First-principles data

TaAcMgRaO<sub>6</sub> (P4<sub>2</sub>/mmc, tetragonal) was studied in DFT (r2SCAN), where its net magnetic moment μ equals 0.00 μB/atom.

ferric chloride (C2/m, monoclinic) was studied in r²SCAN+U, where its net magnetic moment μ equals 0.00 μB/atom.

Within DFT (PBE), Rh2Te (Cmcm) is found to have a net magnetic moment μ of 0.00 μB/atom.

Within DFT (r2SCAN), AgPd<sub>6</sub>Gd (P4/mmm, tetragonal) (remark: the magnetic order is undecided) is found to have a net magnetic moment μ of 0.88 μB/atom.

Within r²SCAN+rVV10, Rh<sub>2</sub>NaP<sub>2</sub> (Pnma, orthorhombic) is found to have a net magnetic moment μ of 0.00 μB/atom.

Within r²SCAN+U, CrAs<sub>3</sub>O<sub>6</sub> (Ima2, orthorhombic) is found to have a net magnetic moment μ of 0.00 μB/atom.

Within DFT (r2SCAN), Eu2AlH6Cl (P-3m1) (remark: the magnetic order is undecided) is found to have a net magnetic moment μ of 1.40 μB/atom.

Within vdW-DF3-opt2, vacancy-ordered double perovskite Rb2SnBr6 (Fm-3m) is found to have a net magnetic moment μ of 0.00 μB/atom.